With HSE06 hybrid DFT, we obtain for F_i at the TiSi(001)/Si(111) interface (1.95×10¹⁴ per cm²) (remark: another sort of site lies lower; the contact is strongly strained; an idealized interface; the same calculation in r2SCAN failed its lab check) a ΔE (main interface site → interstitial site in Si interior) of 0.77 eV, an energy change on moving from the main interface site to an interstitial site in the interface of 0.00 eV, an energy on the Si site in the first atomic layer of TiSi relative to the main interface site of -0.03 eV and an energy of an interstitial in TiSi away from the interface, relative to the main interface site of 1.15 eV.
Calculations on the NiAl/GaSb(001) interface with r²SCAN with HSE06 band edges (remark: this method failed a lab check: a barrier's change between two contacts on one III–V crystal; this method failed a lab check: a barrier's change between two nitrides or other such compounds on Si or Ge) yield a Schottky barrier to the conduction band of 0.39 eV and a Schottky barrier to the valence band of 0.15 eV.
Calculations on I4_1md NbAs(101)/P6_3mc BeO(11-20) with r²SCAN+rVV10 yield a d_min (film–substrate) of 2.37 Å and an interface dipole barrier of 0.56 eV.
Calculations on Pnma GeS(100)/Pbcm PbO(100) with r²SCAN+rVV10 yield an ideal work of separation of 0.36 J/m^2, a d_min (film–substrate) of 3.64 Å and an interface dipole barrier of 0.17 eV.
With r²SCAN+rVV10 with HSE06 band edges, we obtain for the Pnma GeS(100)/R3m InGaZnO4(11-20) heterointerface a valence band offset of the film with respect to the substrate of 2.03 eV and a conduction band offset of the film with respect to the substrate of 0.73 eV.
With r²SCAN with HSE06 band edges, we obtain for the interface between crystalline Pd and Al2O3, with 2 interfacial O atoms per nm² (remark: a learned potential made the glass; doubtful) a Schottky barrier to the valence band of 2.52 eV.
With r²SCAN+rVV10, we obtain for TiAl(101) bonded to MoB2(10−14) (rhombohedral MoB2 type) an interfacial distance of 1.83 Å.
Calculations on Fm-3m Co2FeAl(111) deposited on Pnma TlF3(101) with r²SCAN+rVV10 with HSE06 band edges (remark: this method failed a lab check: a barrier's change between two metals on one substrate) yield a Schottky barrier to the conduction band of -0.83 eV and a Schottky barrier to the valence band of 4.07 eV.
Calculations on the F-43m ZnSe(110)/P-4m2 AlInAs2(100) [zincblende (110)] heterointerface, fit 3 with r²SCAN+rVV10 with dielectric-dependent hybrid r²SCAN band edges (remark: this method missed its lab check) yield a valence band offset of the film with respect to the substrate of -0.95 eV and a conduction band offset of the film with respect to the substrate of 0.21 eV.
With HSE06 + SOC, we obtain for the In0.75Ga0.25As/In0.0625Al0.9375Sb heterojunction (substrate: GaSb(001)) a conduction band offset of the second layer with respect to the first layer of 1.381 eV, a valence band offset of the first layer with respect to the second layer of -0.172 eV, a calculated band gap of the first layer of 0.194 eV and a calculated band gap of the second layer of 1.402 eV.
With r2SCAN meta-GGA, we obtain for NiGe(010)/Ge(001) interface with Ga substituted for Ge (0.78×10¹⁴ per cm²) (remark: the Fermi level reaches a band edge; an idealized interface; this method failed its lab check) a ΔΦ_Bn (doped − undoped) of 0.00 eV.
With r²SCAN+rVV10 with HSE06 band edges, we obtain for the R-3m Ba3As2O8(0001)/Fddd Ag2SeO4(001) heterointerface a valence band offset of the film with respect to the substrate of -0.74 eV and a conduction band offset of the film with respect to the substrate of 3.49 eV.
With r²SCAN with HSE06 band edges, we obtain for the TaIr/AlAs(001) interface (remark: this method failed its lab check) a Schottky barrier to the conduction band of 0.64 eV and a Schottky barrier to the valence band of 1.35 eV.
With r²SCAN+rVV10 with HSE06 band edges, we obtain for R-3m Pt2Te3(0001) deposited on I4_1/amd ZrSiO4(100) (remark: this method failed a lab check: a barrier's change between two metals on one substrate) a Schottky barrier to the conduction band of 2.16 eV and a Schottky barrier to the valence band of 4.33 eV.
With HSE06 + SOC, we obtain for the In0.875Al0.125P/In0.4375Ga0.5625As heterojunction (substrate: InP(001)) a conduction band offset of the second layer with respect to the first layer of -0.464 eV, a valence band offset of the first layer with respect to the second layer of -0.481 eV, a calculated band gap of the first layer of 1.573 eV and a calculated band gap of the second layer of 0.627 eV.
With r²SCAN+rVV10 with HSE06 band edges, we obtain for Fm-3m Ca(110) deposited on Fd-3m MgSc2S4(110) (remark: this method failed a lab check: a barrier's change between two metals on one substrate) a Schottky barrier to the conduction band of 0.01 eV and a Schottky barrier to the valence band of 2.59 eV.